Simulation summary

Calculations on gaseous Ge(hmds)2 (name: bis(bis(trimethylsilyl)amido)germanium) with B2GP-PLYP-D3(BJ)//ωB97X-D3(BJ) (remark: not checked against measurements) yield a vertical ionization potential of 7.65 eV, an AIE of 7.06 eV, a vertical EA of 0.15 eV, an adiabatic electron affinity (EA_a) of 0.78 eV and an anion vertical detachment energy of 1.27 eV.
With HSE06-D3(BJ)//r2SCAN+rVV10, we obtain for the reaction O-H* + Sn(tBu)(NMe2)3 → O-Sn(tBu)(NMe2)2* + HNMe2 (first ligand exchange) on a-InGaZnO$_4$ (6.9 OH/nm²) (computational cell spanning 1.16 nm^2) (remark: not checked against measurements; one patch of a glass that a learned potential made) an initial-state adsorption energy ΔE$_{ads}$ (negative if energetically favourable) of -1.77 eV, a reaction energy from separated reactants to separated products of -1.62 eV, an energy of reaction ΔE$_r$ at the most favourable site studied (reactants and products both separated) of -2.14 eV, a reaction energy ΔE$_r$ before product desorption, referenced to the separated reactants of -2.23 eV and a ΔE for desorption of the volatile product of 0.61 eV.
With r²SCAN, we obtain for an O atom (bonded to 4 In; 3.50 Å from the defect) at an O vacancy (charge 0; the missing O was bonded to 4 In; nearest metals In at 1.9 Å, In at 2.0 Å, In at 2.4 Å, In at 2.5 Å and In at 3.6 Å) in In$_2$O$_3$ with an amorphous structure (remark: not checked against measurements; a learned potential made the glass; it may ionize in a larger cell; with the core hole its sign may differ) a ΔE$_B$(O 1s, initial state) with respect to the pristine-film O average of 0.21 eV and an initial-state ΔBE(O 1s) vs. the same atom without the defect of -0.15 eV.
With LAK on r2SCAN geometries, we obtain for a Zn atom (bonded to 4 O at 1.89 to 2.04 Å) in amorphous In-Ga-Zn oxide (In:Ga:Zn = 2:1:3) (defect-free, quenched sample 6) (remark: such values missed their lab check; a learned potential made the glass) a ⁶⁷Zn quadrupole coupling constant (C_Q) of -20.8 MHz.
With one-shot HSE06 on r2SCAN+rVV10 orbitals and geometries, we obtain for a Pca2_1 Hf$_{0.5}$Zr$_{0.5}$O$_2$ (010) slab in vacuum (6 cation layers) (polarization along c, alternating Hf/Zr cation planes, 1×2 cell, bare surfaces) (remark: not checked against measurements; it may have no barrier to the lower form; only metastable; the k-mesh can miss a band edge) an electron affinity (EA) from the bulk conduction band minimum, higher-vacuum-level face of 3.45 eV and an electron affinity E$_{vac}$ − E$_C$ (bulk E$_C$, lower of the two faces' vacuum levels) of 2.65 eV.
Calculations on an O atom (bonded to 2 Ga and 1 Zn; 2.48 Å from the defect) at interstitial H (charge -1; as H on metal; nearest metals Zn at 1.6 Å, Ga at 1.8 Å, Zn at 2.4 Å, Ga at 3.0 Å and Zn at 3.1 Å) in amorphous Ga-Zn-O with Ga:Zn = 1:1 with r²SCAN (remark: such values missed their lab check; a learned potential made the glass; usually not the lowest form at this charge) yield an electric quadrupole coupling constant C_Q of the O-17 nucleus of 4.53 MHz and a quadrupolar asymmetry parameter η$_Q$ of 0.64.
Calculations on reacted GaBr3 (split into BrGa (on Cu) and 2 × Br (on Cu)) on pristine Cu(111) (θ = 1.14 nm⁻²) with r2SCAN on r2SCAN+rVV10 geometries (remark: other products may be lower) yield a work function after adsorption of 5.19 eV.
Calculations on amorphous 3:1:1 indium-gallium-zinc oxide (no defects introduced) with r2SCAN with semicore states (remark: such values missed their lab check; a learned potential made the glass) yield a mean ¹⁷O QCC magnitude (C_Q, average of 8 quenched configurations) of 3.34 MHz, a ¹⁷O ⟨abs(C_Q)⟩ (min over 8 quenched cells) of 3.06 MHz, a ¹⁷O NMR quadrupolar coupling C_Q (mean absolute value, maximum over 8 melt-quench models) of 3.56 MHz, a sample-to-sample 1σ of the mean ¹⁷O quadrupolar coupling strength C_Q, 8 quenched samples of 0.16 MHz, a mean size of the quadrupole coupling C_Q of ⁶⁷Zn, mean over 8 quenched samples of 23.0 MHz and a mean size of the quadrupole coupling C_Q of ⁶⁷Zn, lowest of 8 quenched samples of 19.9 MHz.
Calculations on an O vacancy with 2 added H near the a-HfO$_2$/a-SiO$_2$ interface (model 2) (in the amorphous HfO$_2$, 1.0 Å away from interface 1) with r²SCAN (remark: one site in one model; a lower structure may be missing; the passivant doesn't stay bonded at the defect; a nearby site is lower; a lower state of another sort isn't counted; not checked against measurements) yield an energy required to remove 2 H as free atoms, with E$_F$ at the VBM of amorphous HfO$_2$ of 8.93 eV.
With PBEsol on rescaled r2SCAN geometries, we obtain for a self-supporting film (orientation (110), thickness 1.13 nm) of cubic cobalt disilicide [Fm-3m, no. 225] (6-atomic-layer slab, ordered Cl adsorption on the top side at a coverage of 5 × 10¹⁴ atoms/cm², conduction along [1-10] at 300 K) (remark: not checked against measurements) a ballistic conductance per unit width of 8.45 G₀/nm, a Sharvin conductance per unit cross section G$_{Sh}$/A of 0.581 ×10¹⁵ S/m², a specific ballistic conductance (G/A) divided by its bulk value of 0.723, a conductivity ratio σ/σ$_{bulk}$ assuming equal, constant relaxation times of 0.539 and a ballistic conductance normalised by that of the bare film for the same transport direction of 0.880.
With PBEsol on r2SCAN geometries, we obtain for a recoiling Hf atom in HfO2 (monoclinic baddeleyite structure, axes a < b < c, β = 99°, bonded to 7 O, 192-atom cell at 0 K, kicked along [-1 -0.09 0.02], 47° from pointing at a bonded neighbour, on a line that passes 0.8 Å from the O atom 3.5 Å ahead, one trajectory after a recoil of 51.4 eV) (remark: not checked against measurements) an E$_{stored}$ (relaxed defect configuration) of 11.30 eV.
Calculations on the gas-phase oxidative addition Rh(acac)(cod) + N2H4 → Rh(acac)(NH2)2(cod) (acac: acetylacetonate, cod: 1,5-cyclooctadiene) with ωB97M-V//ωB97X-D3(BJ) (remark: spin-contaminated) yield an Eckart transmission coefficient for the highest-energy transition state at 100 °C of 1.3, an Eckart transmission coefficient for the highest-energy transition state at 200 °C of 1.2, an Eckart transmission coefficient for the highest-energy transition state at 300 °C of 1.1 and an Eckart transmission coefficient for the highest-energy transition state at 400 °C of 1.1.